Simulation summary

Nb<sub>4</sub>AlN<sub>5</sub> (space group #166)
functional: LDA
average DOS within approximately ±0.2 eV of the Fermi level: 0.387 states/eV per atom

TaSi<sub>2</sub>C<sub>3</sub> (space group #156)
functional: AM05
remark: doubtful: it includes the strain energy of another functional's geometry
formation energy per atom: -0.04 eV per atom